Relaxed structures from a DFT study of the aqueous oxidation of the Si-Si bond of SiHF-Si on an edge of a ten-atom cage cut from silicon and capped with H, as on a (100) face (a cluster model of silicon) by HO2⁻; 3 further explicit waters, multistep oxidation

They can include metastable forms and fragments. Learned potentials proposed many of the starting structures.

An intermediate (1 F, 22 H, 5 O and 10 Si atoms, charge -1, singlet), relaxed in B3LYP-D4 in a continuum of water:
38
pbc="F F F"
F -1.135 2.464 1.846
Si -0.504 1.772 0.284
Si 0.829 0.275 1.541
Si 3.131 0.604 1.193
Si 3.774 0.054 -0.992
Si 3.295 -2.215 -1.352
Si 0.99 -2.585 -1.107
Si 0.405 -1.991 1.086
Si -0.12 -1.201 -2.639
Si 0.21 1.027 -1.974
Si 2.488 1.382 -2.431
O -5.003 0.05 1.452
O -4.402 1.35 1.625
O -2.606 1.091 3.589
O -2.099 1.375 -0.152
O -3.259 -1.063 -0.287
H 0.052 3.129 -0.012
H 0.631 0.428 3.018
H 3.893 -0.231 2.169
H 3.493 2.024 1.471
H 5.238 0.292 -1.168
H 4.062 -3.055 -0.386
H 3.73 -2.615 -2.721
H 0.699 -4.033 -1.336
H 1.209 -2.823 2.03
H -1.025 -2.32 1.346
H -1.566 -1.567 -2.672
H 0.412 -1.5 -4.004
H -0.497 1.843 -3.025
H 2.862 1.084 -3.846
H 2.872 2.807 -2.192
H -3.836 1.229 2.439
H -1.963 1.618 3.058
H -2.751 1.6 4.4
H -2.794 1.577 0.509
H -2.714 -0.244 -0.382
H -4.396 -0.391 0.792
H -3.608 -1.239 -1.174
